Simulation summary

LaSc2Al2 in P4/mbm, (100) surface, 17.0 Å film / GAM (remark: doubtful: it includes the strain energy of another functional's geometry) / surface energy per unit area: 1.74 J m⁻²
Cd4ZnS5 in R3m, (11-20) surface, 6.1 Å film / r²SCAN+D4+SOC (remark: doubtful: it includes the strain energy of another functional's geometry) / surface energy per unit area: 0.57 J m⁻²
BaCaCdSb2 in Cmc21, (100) surface, 7.1 Å film / DFT (PBEsol) / surface energy per unit area: 0.75 J m⁻²
La1 Pd2 Sn2 in C2/m, (010) surface, 10.2-Å-thick slab / TM (remark: doubtful: it includes the strain energy of another functional's geometry) / surface energy per unit area: 1.43 J m⁻²
Fe1 Ir2 Rh1 in I-4m2, (100) surface, 7.5-Å-thick slab / r2SCAN meta-GGA / surface energy per unit area: 2.76 J m⁻²
ZrCoGe in P4/nmm, (001) surface, 12.8 Å film / r2SCAN meta-GGA / surface energy per unit area: 1.41 J m⁻²
PtCuZn3 in C2/c, (001) surface, 4.3 Å film / HSE06 hybrid DFT (remark: doubtful: it includes the strain energy of another functional's geometry) / surface energy per unit area: 1.02 J m⁻²
Ir2 Sb1 Sn1 Sr1 in P4/nmm, (100) surface, 4.4-Å-thick slab / MACE-MPA-0 (machine-learned potential) / surface energy per unit area: 0.77 J m⁻²
Ru5Rh in P-6m2, (11-20) surface, 5.4 Å film / r2SCAN meta-GGA / surface energy per unit area: 3.43 J m⁻²
orthorhombic barium metasilicate, (001) surface, 18.7-Å-thick slab / SCAN+rVV10 (remark: doubtful: it includes the strain energy of another functional's geometry) / surface energy per unit area: 0.58 J m⁻²
Ni1 P1 Ta4 in P4/mcc, (101) surface, 3.8-Å-thick slab / r2SCAN meta-GGA / surface energy per unit area: 2.48 J m⁻²
Ga1 In1 Ir2 in P4/mmm, (110) surface, 6.3-Å-thick slab / HSE06 hybrid DFT (remark: doubtful: it includes the strain energy of another functional's geometry) / surface energy per unit area: 1.79 J m⁻²
MgWRh2 in P4/mmm, (110) surface, 10.1 Å film / r2SCAN meta-GGA / surface energy per unit area: 2.10 J m⁻²
MnPd10 in C2/m, (001) surface, 11.8 Å film / SevenNet-l3i5 (machine-learned potential) / surface energy per unit area: 1.42 J m⁻²
Ca1 Ga4 V2 in I4/mmm, (101) surface, 12.1-Å-thick slab / rMS-RPBEl (remark: doubtful: it includes the strain energy of another functional's geometry) / surface energy per unit area: 1.48 J m⁻²
Rh2 Y2 Zn1 in Immm, (010) surface, 11.6-Å-thick slab / PET-OMat-S (machine-learned potential) / surface energy per unit area: 1.32 J m⁻²
Cu2O3 in Fdd2, (110) surface, 3.7 Å film / DFT-LDA (remark: doubtful: it includes the strain energy of another functional's geometry) / surface energy per unit area: 1.98 J m⁻²
Ag4 Au1 in I4/m, (110) surface, 9.1-Å-thick slab / PET-MAD-S 1.6 (machine-learned potential) / surface energy per unit area: 1.14 J m⁻²
InAlAsSb in Pmn21, (110) surface, 3.7 Å film / PET-OMAD-S (machine-learned potential) / surface energy per unit area: 0.47 J m⁻²
NiTi in Pnma, (001) surface, 10.1 Å film / r²SCAN+rVV10 / surface energy per unit area: 2.56 J m⁻²
Ag1 Ba1 I3 in C2/m, (001) surface, 20.3-Å-thick slab / MACE-MPA-0 (machine-learned potential) / surface energy per unit area: 0.14 J m⁻²
As1 Hf1 Rh1 in P-62m, (10-10) surface, 5.7-Å-thick slab / r²SCAN+D3(BJ)-ATM / surface energy per unit area: 2.16 J m⁻²
scandium monosulfide in P63/mmc, (11-20) surface, 3.6-Å-thick slab / DFT-LDA (remark: doubtful: it includes the strain energy of another functional's geometry) / surface energy per unit area: 1.12 J m⁻²
Cl1 La1 O2 Pb1 in P21/m, (001) surface, 15.8-Å-thick slab / SCAN (remark: doubtful: it includes the strain energy of another functional's geometry) / surface energy per unit area: 0.46 J m⁻²